First-principles data

With r2SCAN, we obtain for the (0001) surface plane of AlB2-type BaGa2 (top layer a half layer of Ba, then 2 Ga) an outer atoms move out from slab middle (Ba) of -0.44 Å. With r2SCAN, we obtain for the (10-12) surface plane of copper(I) phosphate (#164) (top layer 2 O (out of Cu2O2), then Cu, P, a half layer of O, 2 Cu (out of Cu2O2) and O) an outer atoms move out from slab middle (O) of 0.88 Å. With r²SCAN+rVV10, we obtain for the (0 1 0) surface plane of CuHg2AlTe4 (#31) (top layer Hg2Te2, then CuAlTe2) an outer atoms move out from slab middle (Te) of 0.24 Å and an outer atoms move out from slab middle (Hg) of -0.67 Å. With r2SCAN, we obtain for the (0 1 0) surface plane of potassium metaarsenate (#19) (top layer O, then O) an outer atoms move out from slab middle (O) of -0.31 Å. Calculations on the (2 0 3) surface plane of K6Pb2O5 (#2) (top layer PbO, then K12Pb2O8) with r2SCAN yield an outer atoms move out from slab middle (Pb) of 0.26 Å and an outer atoms move out from slab middle (O) of -0.18 Å. With r2SCAN, we obtain for the (1 0 1) surface plane of Th2AlH4 (#140) (top layer H, then Th) an outer atoms move out from slab middle (H) of 0.11 Å. With r²SCAN+U, we obtain for the (0 1 0) surface plane of CoNbO4 (#12) (top layer CoNbO4, then CoNbO4) an outer atoms move out from slab middle (Co) of -0.05 Å and an outer atoms move out from slab middle (Nb) of -0.10 Å. With r2SCAN, we obtain for the (10-2) surface of W17O47 (P2/m) (ending in O over O) an outer atoms move out from slab middle (O) of 0.18 Å. Calculations on the (1 0 1) surface plane of CeCuSb2 (#129) (top layer Sb, then CuSb) with r2SCAN yield an outer atoms move out from slab middle (Sb) of -0.03 Å. Calculations on the (0 1 0) surface plane of Sr4CoHfO8 (#65) (top layer O, then O and 2 Sr) with r²SCAN+U yield an outer atoms move out from slab middle (O) of 0.00 Å. Calculations on the (2 0 -1) surface plane of Mg3PdGa3 (#12) (top layer Mg, then Mg and Mg) with r2SCAN yield an outer atoms move out from slab middle (Mg) of -0.33 Å. Calculations on the (1 0 1) surface plane of Li2Ag4P6O18·2H2O (#2) (top layer H, then a half layer of O, Li, AgH, O and O) with r2SCAN yield an outer atoms move out from slab middle (H) of 0.09 Å. Calculations on the (0001) surface plane of CaHf4S8 (#166) (top layer a half layer of Ca, then 4 S) with r2SCAN yield an outer atoms move out from slab middle (Ca) of -0.35 Å. With r2SCAN, we obtain for the (0 0 1) surface plane of copper(II) tantalate (#136) (top layer a half layer of CuO2, then TaO2) an outer atoms move out from slab middle (Cu) of -0.36 Å and an outer atoms move out from slab middle (O) of 0.13 Å. Calculations on the (11-20) surface plane of Ca3CoRhO6 (#167) (top layer 2 Ca, then 2 O) with r2SCAN yield an outer atoms move out from slab middle (Ca) of -0.28 Å. With r2SCAN, we obtain for the (0 1 0) surface plane of Ca3Au (#62) (top layer Ca, then CaAu) an outer atoms move out from slab middle (Ca) of -0.15 Å. Calculations on the (1 0 0) surface plane of strontium gallate (#14) (top layer a half layer of O, then a half layer of Sr, a half layer of O and O) with r2SCAN yield an outer atoms move out from slab middle (O) of -0.06 Å. With r²SCAN+rVV10, we obtain for the (0 1 0) surface plane of K2PdAs2 (#63) (top layer K, then 2 As) an outer atoms move out from slab middle (K) of -0.05 Å. With r2SCAN, we obtain for the (0 0 1) surface plane of HfTaN (#129) (top layer N, then Hf) an outer atoms move out from slab middle (N) of 0.02 Å. Calculations on the (1 1 1) surface plane of L21 Ni2MnSb (top layer a half layer of Sb, then Ni) with r2SCAN yield an outer atoms move out from slab middle (Sb) of -0.06 Å. Calculations on the (0 0 1) surface plane of Ta6MoPt (#139) (top layer a half layer of MoPt, then 2 Ta) with r2SCAN yield an outer atoms move out from slab middle (Mo) of -0.26 Å and an outer atoms move out from slab middle (Pt) of -0.27 Å. With r2SCAN, we obtain for the (100) surface of FeCo3Ga2 (P4/mmm) (ending in half a plane of FeGa2 over 3 Co) an outer atoms move out from slab middle (Fe) of -0.12 Å and an outer atoms move out from slab middle (Ga) of -0.15 Å. Calculations on the (101) surface of YGe (I41/amd) (ending in Y over Ge and Y) with r2SCAN yield an outer atoms move out from slab middle (Y) of -0.18 Å. Calculations on the (1 0 1) surface plane of Au2In (#139) (top layer a half layer of In, then Au) with r2SCAN yield an outer atoms move out from slab middle (In) of -1.35 Å.